First-principles data

Pb(HCO₂)(OH) [P1̄]
functional: r2SCAN
electronic contribution to the dielectric constant: 3.22
frequency of the lowest Γ-point optical mode: 41 cm-1
highest zone-centre vibrational frequency including the LO shift: 3737 cm-1

alpha-Mg₂P₂O₇
functional: r2SCAN
electronic contribution to the dielectric constant: 2.59
frequency of the lowest Γ-point optical mode: 75 cm-1
highest zone-centre vibrational frequency including the LO shift: 1255 cm-1

ice XI (H₂O)
functional: r2SCAN
electronic contribution to the dielectric constant: 1.78
frequency of the lowest Γ-point optical mode: 51 cm-1
highest zone-centre vibrational frequency including the LO shift: 3431 cm-1
average polar-mode frequency ⟨ω⟩: 278 cm-1
measured: H2O (ice, P63/mmc): electronic permittivity = 1.72 (optical value)

ZnGaSbTe [R3m]
functional: r2SCAN
electronic contribution to the dielectric constant: 11.10

LuOAt [Pmmn]
functional: r2SCAN
electronic contribution to the dielectric constant: 4.46

Lu₆Be₅F₂₈ [I4̄m2]
functional: r2SCAN
electronic contribution to the dielectric constant: 1.99
frequency of the lowest Γ-point optical mode: -30 cm-1
highest zone-centre vibrational frequency including the LO shift: 938 cm-1

TaO₂(ClO₂) [Cc]
functional: r2SCAN
electronic contribution to the dielectric constant: 4.31

NaMgAlF6 [Imma]
functional: r2SCAN
electronic contribution to the dielectric constant: 1.72
lowest optical phonon frequency: 59 cm-1
highest zone-centre vibrational frequency including the LO shift: 726 cm-1
Na vibrational wavenumber (in phase with its own images): 149 cm-1

BiCdO₂Br [Cmcm]
functional: HSE06
electronic contribution to the dielectric constant: 4.75
frequency of the lowest Γ-point optical mode: -47 cm-1
highest zone-centre vibrational frequency including the LO shift: 597 cm-1

RbScO2 [P63/mmc]
functional: r2SCAN
electronic contribution to the dielectric constant: 3.76
frequency of the lowest Γ-point optical mode: 70 cm-1
highest zone-centre vibrational frequency including the LO shift: 601 cm-1

HoTiTaO₆ [Pna2₁]
functional: r2SCAN
electronic contribution to the dielectric constant: 5.15
frequency of the lowest Γ-point optical mode: 62 cm-1
highest zone-centre vibrational frequency including the LO shift: 860 cm-1
average polar-mode frequency ⟨ω⟩: 170 cm-1

KAlF4 [Amm2]
functional: r2SCAN
electronic contribution to the dielectric constant: 1.87
frequency of the lowest Γ-point optical mode: 106 cm-1
highest zone-centre vibrational frequency including the LO shift: 791 cm-1
average polar-mode frequency ⟨ω⟩: 176 cm-1

KLaO₂ [R3̄m]
functional: HSE06
electronic contribution to the dielectric constant: 3.29
lowest optical phonon frequency: 87 cm-1
maximum vibrational wavenumber: 497 cm-1

(H3O)UVO6 [P21/c]
functional: r2SCAN
electronic contribution to the dielectric constant: 3.92

Ba3Sr2CaO6 [Pmm2]
functional: r2SCAN
electronic contribution to the dielectric constant: 3.71
frequency of the lowest Γ-point optical mode: 50 cm-1
highest zone-centre vibrational frequency including the LO shift: 553 cm-1
average polar-mode frequency ⟨ω⟩: 134 cm-1

Na₄B₂O₅ [C2/c]
functional: r2SCAN
electronic contribution to the dielectric constant: 2.35
lowest optical phonon frequency: 83 cm-1
highest zone-centre vibrational frequency including the LO shift: 1448 cm-1
dielectric factor 1/ε∞ − 1/ε0 in the Fröhlich coupling: 0.261